Calculated properties

Within SevenNet-l3i5 (machine-learned potential), orthorhombic Au5Mo in No. 65 (in the unit cell of MoRh5) is found to have an isotropic shear modulus μ (Hill approximation) of 48.31 GPa, a polycrystalline Young's modulus (Hill) of 138.0 GPa, a polycrystalline Poisson's ratio ν (Hill average) of 0.428, a longitudinal sound velocity vl (polycrystalline) of 4.317 km/s, a transverse wave speed cT in a polycrystalline solid of 1.530 km/s and a Debye characteristic temperature from elastic data of 212.3 K.
rhombohedral BiLaO2 in No. 166 was studied in MACE-MPA-0 (machine-learned potential), where its isotropic shear modulus μ (Hill approximation) equals 19.62 GPa, its polycrystalline Young's modulus (Hill) equals 54.78 GPa, its C11 equals 137.4 GPa, its C12 equals 67.49 GPa, its C13 equals 56.39 GPa and its C33 equals 152.6 GPa.
Ba2Lu2O5 in Ima2 was studied in MACE-MPA-0 (machine-learned potential), where its isotropic shear modulus μ (Hill approximation) equals 44.01 GPa, its polycrystalline Young's modulus (Hill) equals 114.2 GPa, its polycrystalline Poisson's ratio ν (Hill average) equals 0.298, its longitudinal sound velocity vl (polycrystalline) equals 4.617 km/s, its transverse wave speed cT in a polycrystalline solid equals 2.478 km/s and its Debye characteristic temperature from elastic data equals 313.6 K.
tetragonal SnAlCo2 in No. 139 was studied in PET-OMat-S (machine-learned potential), where its isotropic shear modulus μ (Hill approximation) equals 55.01 GPa, its polycrystalline Young's modulus (Hill) equals 146.5 GPa, its maximum phonon frequency at Γ (simulation cell) equals 316.5 1/cm, its E_rel (reference: P4/mmm ordering, 67% unlike pairs) equals -13.77 meV per atom, its polycrystalline Poisson's ratio ν (Hill average) equals 0.332 and its longitudinal sound velocity vl (polycrystalline) equals 5.221 km/s.
Sr4Bi2S in I4/mmm was studied in DFT (PBEsol), where its isotropic shear modulus μ (Hill approximation) equals 19.99 GPa, its polycrystalline Young's modulus (Hill) equals 50.17 GPa, its polycrystalline Poisson's ratio ν (Hill average) equals 0.255, its longitudinal sound velocity vl (polycrystalline) equals 3.427 km/s and its transverse wave speed cT in a polycrystalline solid equals 1.966 km/s.
Within PET-OMAD-S (machine-learned potential), trigonal CdTlSbBr6 in No. 149 is found to have an isotropic shear modulus μ (Hill approximation) of 5.19 GPa, a polycrystalline Young's modulus (Hill) of 14.07 GPa, a C11 of 29.66 GPa, a C12 of 17.90 GPa, a C13 of 12.38 GPa and a C33 of 15.47 GPa.
Within PET-OMat-S (machine-learned potential), monoclinic RhFeCaP2 in No. 5 is found to have an isotropic shear modulus μ (Hill approximation) of 69.53 GPa, a polycrystalline Young's modulus (Hill) of 164.3 GPa, a maximum phonon frequency at Γ (simulation cell) of 401.7 1/cm, an energy per atom referenced to the I-4m2 atomic arrangement of -32.83 meV per atom, a polycrystalline Poisson's ratio ν (Hill average) of 0.181 and a longitudinal sound velocity vl (polycrystalline) of 5.617 km/s.
Within PET-OMat-S (machine-learned potential), tetragonal Bi2Mg4N in No. 139 is found to have an isotropic shear modulus μ (Hill approximation) of 24.20 GPa, a polycrystalline Young's modulus (Hill) of 63.74 GPa, a C11 of 84.57 GPa, a C12 of 48.93 GPa, a C13 of 41.07 GPa and a C33 of 90.72 GPa.
tetragonal MnLaNP in No. 129 was studied in DFT (LDA) (remark: doubtful), where its isotropic shear modulus μ (Hill approximation) equals 94.19 GPa, its polycrystalline Young's modulus (Hill) equals 241.7 GPa, its C11 equals 299.1 GPa, its C12 equals 126.2 GPa, its C13 equals 121.0 GPa and its C33 equals 339.6 GPa.
Within MACE-MPA-0 (machine-learned potential), LaZrNi2Ge2 in P-3m1 is found to have an isotropic shear modulus μ (Hill approximation) of 53.42 GPa, a polycrystalline Young's modulus (Hill) of 136.3 GPa, a C11 of 206.6 GPa, a C12 of 72.02 GPa, a C13 of 57.60 GPa and a C33 of 141.9 GPa.
tetragonal Al4Cu3Co in No. 123 was studied in MACE-MPA-0 (machine-learned potential), where its isotropic shear modulus μ (Hill approximation) equals 45.75 GPa, its polycrystalline Young's modulus (Hill) equals 123.4 GPa, its C11 equals 178.9 GPa, its C12 equals 122.3 GPa, its C13 equals 123.7 GPa and its C33 equals 140.6 GPa.
Within Stillinger-Weber (force field), trigonal Zn4S2SeTe in No. 156 is found to have an isotropic shear modulus μ (Hill approximation) of 35.96 GPa, a polycrystalline Young's modulus (Hill) of 96.14 GPa, a C11 of 168.6 GPa, a C12 of 84.72 GPa, a C13 of 64.35 GPa and a C33 of 131.5 GPa.
monoclinic Hg2CdS3 in No. 9 was studied in SevenNet-0 (machine-learned potential), where its isotropic shear modulus μ (Hill approximation) equals 8.75 GPa, its polycrystalline Young's modulus (Hill) equals 24.71 GPa, its polycrystalline Poisson's ratio ν (Hill average) equals 0.412, its longitudinal sound velocity vl (polycrystalline) equals 3.052 km/s, its transverse wave speed cT in a polycrystalline solid equals 1.181 km/s and its Debye characteristic temperature from elastic data equals 133.1 K.
monoclinic AlGaIn2O6 in No. 8 was studied in DFT (PBEsol), where its isotropic shear modulus μ (Hill approximation) equals 57.73 GPa, its polycrystalline Young's modulus (Hill) equals 150.2 GPa, its polycrystalline Poisson's ratio ν (Hill average) equals 0.300, its longitudinal sound velocity vl (polycrystalline) equals 5.788 km/s and its transverse wave speed cT in a polycrystalline solid equals 3.091 km/s.
Within MACE-MPA-0 (machine-learned potential), CaCu2Ga in R-3m is found to have an isotropic shear modulus μ (Hill approximation) of 26.46 GPa, a polycrystalline Young's modulus (Hill) of 66.99 GPa, a C11 of 133.1 GPa, a C12 of 50.90 GPa, a C13 of 10.93 GPa and a C33 of 62.81 GPa.
Within DFT (PBEsol), monoclinic Sn2ZnCdRb4 in No. 12 is found to have an isotropic shear modulus μ (Hill approximation) of 6.79 GPa, a polycrystalline Young's modulus (Hill) of 17.51 GPa, a polycrystalline Poisson's ratio ν (Hill average) of 0.290, a longitudinal sound velocity vl (polycrystalline) of 2.386 km/s and a transverse wave speed cT in a polycrystalline solid of 1.297 km/s.
orthorhombic NiAl3Co4 in No. 71 was studied in EAM (force field), where its isotropic shear modulus μ (Hill approximation) equals 38.67 GPa, its polycrystalline Young's modulus (Hill) equals 106.3 GPa, its polycrystalline Poisson's ratio ν (Hill average) equals 0.375, its longitudinal sound velocity vl (polycrystalline) equals 5.594 km/s, its transverse wave speed cT in a polycrystalline solid equals 2.500 km/s and its Debye characteristic temperature from elastic data equals 360.9 K.
Within MACE-MPA-0 (machine-learned potential), half-Heusler SnInLi is found to have an isotropic shear modulus μ (Hill approximation) of 9.10 GPa, a polycrystalline Young's modulus (Hill) of 24.83 GPa, a C11 of 39.19 GPa, a C12 of 26.29 GPa, a C44 of 11.45 GPa and a polycrystalline Poisson's ratio ν (Hill average) of 0.365.
hexagonal SnFe2La in No. 194 was studied in MACE-MPA-0 (machine-learned potential), where its isotropic shear modulus μ (Hill approximation) equals 31.31 GPa, its polycrystalline Young's modulus (Hill) equals 81.53 GPa, its C11 equals 158.7 GPa, its C12 equals 80.65 GPa, its C13 equals 28.56 GPa and its C33 equals 81.78 GPa.
Within PET-MAD-S 1.6 (machine-learned potential), trigonal Pb2Ti6O in No. 164 is found to have an isotropic shear modulus μ (Hill approximation) of 38.99 GPa, a polycrystalline Young's modulus (Hill) of 104.7 GPa, a C11 of 155.0 GPa, a C12 of 92.07 GPa, a C13 of 74.07 GPa and a C33 of 205.0 GPa.
Within PET-OMAD-S (machine-learned potential), SrCuZnAs2 in F222 (F222 order) is found to have an isotropic shear modulus μ (Hill approximation) of 23.34 GPa, a polycrystalline Young's modulus (Hill) of 62.19 GPa, a maximum phonon frequency at Γ (simulation cell) of 208.2 1/cm, an energy per atom referenced to the I-4m2 atomic arrangement of 0.159 meV per atom, a polycrystalline Poisson's ratio ν (Hill average) of 0.332 and a longitudinal sound velocity vl (polycrystalline) of 3.880 km/s.
Within DFT (PBEsol), tetragonal CdLiRbSe2 in No. 119 is found to have an isotropic shear modulus μ (Hill approximation) of 13.05 GPa, a polycrystalline Young's modulus (Hill) of 33.22 GPa, a C11 of 57.41 GPa, a C12 of 9.00 GPa and a C13 of 12.74 GPa.
monoclinic ZrHfS3Se in No. 6 was studied in rev-vdW-DF2, where its isotropic shear modulus μ (Hill approximation) equals 25.53 GPa, its polycrystalline Young's modulus (Hill) equals 62.04 GPa and its polycrystalline Poisson's ratio ν (Hill average) equals 0.215.
Within PET-OMat-S (machine-learned potential), monoclinic SnAgGe2Te4 in No. 10 is found to have an isotropic shear modulus μ (Hill approximation) of 19.72 GPa, a polycrystalline Young's modulus (Hill) of 52.03 GPa, a polycrystalline Poisson's ratio ν (Hill average) of 0.319, a longitudinal sound velocity vl (polycrystalline) of 3.356 km/s, a transverse wave speed cT in a polycrystalline solid of 1.730 km/s and a Debye characteristic temperature from elastic data of 190.4 K.